First-principles data

1. Ti$_{6}$PtGe$_{2}$ (space group P$\bar{6}$2m, No. 189), (10$\bar{1}$0) facet, 18.6 Å thick: PBEsol electronic DOS in a window of about ±0.2 eV centered on the Fermi energy 1.143 states/eV per atom
2. CaPtPdGa$_{5}$ (space group Imm2, No. 44), (100) facet, 9.8 Å thick: PBEsol electronic DOS in a window of about ±0.2 eV centered on the Fermi energy 0.470 states/eV per atom
3. orthorhombic tungsten phosphide, (110) facet, 5.6 Å thick: HSE06 electronic DOS in a window of about ±0.2 eV centered on the Fermi energy 0.352 states/eV per atom
4. CaInN (space group P4/nmm, No. 129): r2SCAN+D3(BJ) electronic DOS in a window of about ±0.2 eV centered on the Fermi energy 0.115 states/eV per atom
5. Sc$_{2}$RuZn$_{2}$ (space group I4/mmm, No. 139), (110) facet, 9.1 Å thick: HISS electronic DOS in a window of about ±0.2 eV centered on the Fermi energy 0.304 states/eV per atom
6. PdAl4Si (space group I41/amd), (110) surface, 4.2 Å film: HSE06 electronic DOS in a window of about ±0.2 eV centered on the Fermi energy 0.350 states/eV per atom
7. Pd$_{6}$Cu$_{2}$Ge (space group P$\bar{6}$2m, No. 189), (10$\bar{1}$0) facet, 18.8 Å thick: PBEsol electronic DOS in a window of about ±0.2 eV centered on the Fermi energy 0.513 states/eV per atom
8. V$_{3}$Mo (space group Cmcm, No. 63), (001) facet, 6.4 Å thick: LDA electronic DOS in a window of about ±0.2 eV centered on the Fermi energy 1.298 states/eV per atom
9. Mo$_{3}$RuCo$_{2}$Si$_{3}$ (space group P3m1, No. 156): PBEsol electronic DOS in a window of about ±0.2 eV centered on the Fermi energy 0.664 states/eV per atom
10. InAlTe$_{2}$ (space group R3m, No. 160): r2SCAN+SOC electronic DOS in a window of about ±0.2 eV centered on the Fermi energy 0.192 states/eV per atom, Fermi-surface average of v$_{F}$ 5.679 10⁵ m/s
11. Ca3Ir2B (space group C2/c), (110) surface, 12.2 Å film: HSE06 electronic DOS in a window of about ±0.2 eV centered on the Fermi energy 0.300 states/eV per atom
12. TiVC2 (space group P63/mmc), (11-20) surface, 4.5 Å film: HSEsol electronic DOS in a window of about ±0.2 eV centered on the Fermi energy 0.342 states/eV per atom